| crystal | space group | theory | remark | result |
|---|---|---|---|---|
| Cs2SiH6 | Fm-3m | PBEsol | - | hole eff. mass (directional harmonic avg.) 1.806 mₑ; Hill-averaged shear modulus G_H 9.45 GPa; E_VRH 24.25 GPa; elastic modulus C11 30.35 GPa; elastic modulus C12 12.81 GPa |
| In₂Ba₃O₅Se | P4/mmm, #123 | PBEsol | - | hole eff. mass (directional harmonic avg.) 0.681 mₑ; Hill-averaged shear modulus G_H 35.20 GPa; E_VRH 92.00 GPa; elastic modulus C11 151.9 GPa; elastic modulus C12 91.93 GPa |
| AlLaLi₂Te₄ | P2/m, #10 | mTASK | - | hole eff. mass (directional harmonic avg.) 0.483 mₑ |
| KH₂I | P2₁/m, #11 | rVV10 | doubtful | hole eff. mass (directional harmonic avg.) 1.308 mₑ |
| Zn₂SrO₃ | Immm, #71 | PBEsol+U | - | hole eff. mass (directional harmonic avg.) 1.061 mₑ |
| Na2BaSiSe4 | I-42m | r2SCAN | - | hole eff. mass (directional harmonic avg.) 1.023 mₑ |
| ZnBeS₂ | P4̄m2, #115 | SG4 | - | hole eff. mass (directional harmonic avg.) 0.432 mₑ; Hill-averaged shear modulus G_H 45.46 GPa; E_VRH 116.4 GPa; energy difference ΔE with respect to the I4̄2d phase 20.24 meV per atom; polycrystalline Poisson's ratio ν (Hill average) 0.281 |
| Ca₂SrN₂ | P3̄m1, #164 | r2SCAN | - | hole eff. mass (directional harmonic avg.) 1.467 mₑ |